TlY17Ir6O36 (P1) was studied in DFT-r2SCAN, where its magnetization M equals 0.00 Bohr magnetons per atom.
Within DFT-r2SCAN, a (010) slab of Mn3B (Cmcm) is found to have an E_ad (intact H2O, r2SCAN) of -0.55 eV.
Within r²SCAN+U, the oxygen self-interstitial in perovskite DyFeO3 (remark: 4f moments left out) is found to have an E_bind (single O interstitial) of -1.66 eV, a lattice volume expansion due to a single oxygen interstitial of 10.6 Å^3, a change in total cell magnetisation on addition of one oxygen atom of 0.00 Bohr magnetons and an unsigned volume change induced by one extra oxygen atom of 10.61 Å^3.
Within r²SCAN+rVV10, the (40-3) surface of Nd2NI3 (C2/m) is found to have a surface energy per unit area of 0.16 J/m².
TbAgSe2 (I41md) was studied in DFT-HSE06 (remark: 4f levels left out), where its theoretical E_g equals 1.43 eV.
Within r²SCAN+U, Zn2FeV3O11 (P-1) is found to have an E_f of -2.12 eV per atom.
Within r²SCAN+U, Al7W8TcO32 (Cm) is found to have a cell volume per atom of 10.1 A^3/atom.
Within DFT-r2SCAN, a (100) slab of B2 RhBe is found to have a surface energy per unit area of 2.43 J/m².
wurtz-stannite AgCd2GaS4 was studied in r²SCAN+rVV10, where its theoretical smallest direct gap equals 1.57 eV. When it is measured, the optical gap is 2.15 eV (orthorhombic, 300 K).
Within DFT-r2SCAN, a (111) slab of Lu2Co2P2N (C2/m) is found to have a surface energy per unit area of 1.13 J/m².
Within DFT-r2SCAN, the (10-3) surface of delta-Y2S3 (P21/m) is found to have a surface energy per unit area of 0.59 J/m².
Within r²SCAN+rVV10, a (101) slab of KNa2CuO2 (I4mm) (remark: may be polar) is found to have a surface energy per unit area of 0.60 J/m².
Within r²SCAN+U, Mo2O3 (R-3c) is found to have a D_calc of 6.62 g cm⁻³ and an E_hull (compound itself excluded from the hull) of -79 meV atom⁻¹.
Within DFT-r2SCAN, NaSr17Cu18P18 (P-3m1) is found to have a magnetization M of 0.00 Bohr magnetons per atom.
Within DFT-HSE06, Mg3P2 (P-3m1) is found to have an E_f of -0.75 eV per atom. Experiment gives Mg3P2 (Ia-3) a formation enthalpy of -464 kJ/mol (298 K).
ordered Sn0.75Ge0.25O2 (Immm) was studied in DFT-HSE06, where its theoretical smallest direct gap equals 2.88 eV and its theoretical E_g^SOC equals 2.88 eV.
Within r²SCAN+rVV10, a (10-10) slab of Cu2Zn (P-3m1) is found to have a work function Φ of 4.58 eV.
He2Ba2CuScO4 (P4/mmm) was studied in DFT-HSE06, where its theoretical smallest direct gap equals 3.98 eV and its theoretical E_g^SOC equals 3.57 eV.
A (100) slab of Pd4B (C2/c) was studied in DFT-r2SCAN, where its work function Φ equals 4.88 eV.
Within DFT-r2SCAN, the (10-10) surface of Pt2InBi (P-6m2) is found to have an O adsorption energy (r2SCAN) of 1.817 eV, a ΔE_OOH* (r2SCAN) of 3.65 eV and a r2SCAN adsorption energy of O relative to that of OOH of -1.83 eV.
Within r²SCAN+rVV10, InSnTe (R-3m) is found to have a magnetization M of 0.00 Bohr magnetons per atom.
LuIn7Ga24O48 (Cm) was studied in B3LYP, where its cell volume per atom equals 12.2 A^3/atom.
ordered UGa0.5Al1.5 (R-3m) was studied in DFT-r2SCAN, where its average energy of a set of vacancies equals 1.65 eV.
Mg3HgS4 (P-43m) was studied in derived from HSE06, and from the study of self-trapping (r²SCAN, with the carrier's self-interaction removed), with any spin-orbit correction, where its theoretical bandgap with any SOC correction, minus the depth of the hole polaron level equals 1.78 eV.
Within DFT-r2SCAN, RbCoNiAl9 (P-6m2) is found to have a D_calc of 3.46 g cm⁻³, an E_hull (compound itself excluded from the hull) of -17 meV atom⁻¹, a cohesive energy E_c of 3.84 eV per atom and a density of states at the Fermi energy of 0.11 per eV per atom.
GaSe2 (P-1) was studied in DD-r²SCANH with spin-orbit coupling, where its smallest vertical gap relative to the band gap E_g, both from DD-r2SCANH equals 0.02 eV.
Ba3(BO3)As (P63/mmc) (carriers: holes) was studied in DFT-HSE06, where its HSE06 hole effective mass along the lightest direction equals 0.26 m0, its largest eigenvalue of the HSE06 hole effective mass tensor equals 4.35 m0, its assured DOS mass m_d* for holes from HSE06 equals 3.03 m0, its hole Fermi surface complexity factor (HSE06) equals 11.5, its assured p-type complexity factor at the HSE06 level equals 9.5 and its smallest HSE06 direct gap between the top two valence bands near the band edge equals 0.30 eV.
The (112) surface of UCoGa5 (P4/mmm) was studied in DFT-r2SCAN, where its H adsorption energy (r2SCAN) equals -0.45 eV, its N adsorption energy (r2SCAN) equals -1.05 eV and its r²SCAN adsorption energy difference ΔE_H* − ΔE_N* equals 0.60 eV.
Within r²SCAN+rVV10, Ba2SiTe2S2 (P21/m) is found to have a degree of elongation of the equilibrium particle shape of 1.08, a flatness of the Wulff polyhedron of 1.188, a surface area fraction of the dominant form on the equilibrium crystal shape of 35 %, a weighted surface energy of the Wulff shape of 0.40 J/m², an energy of formation for a particle 5 nanometres in size of -1.527 eV per atom and a sphericity of the Wulff shape of 0.87.
FeSi3 (P21/m) was studied in DFT-r2SCAN, where its degree of elongation of the equilibrium particle shape equals 1.02, its flatness of the Wulff polyhedron equals 1.06, its surface area fraction of the dominant form on the equilibrium crystal shape equals 24 %, its weighted surface energy of the Wulff shape equals 1.59 J/m², its energy of formation for a particle 5 nanometres in size equals 0.086 eV per atom and its sphericity of the Wulff shape equals 0.94.
TbHf15Ti16Al16 (P-3m1) was studied in DFT-r2SCAN (remark: 4f moments left out), where its largest atom-resolved magnetic moment equals 0.55 Bohr magnetons, its magnetic polarization J equals 0.00 T, its unsigned degree of spin polarisation at E_F equals 0.00 % and its energy of the lowest non-ferromagnetic order relative to the ferromagnetic state equals -4 meV per magnetic atom.
Within DFT-HSE06, CuGeAsSe (R3m) is found to have a D_calc of 5.49 g cm⁻³ and an E_hull (compound itself excluded from the hull) of -10 meV atom⁻¹.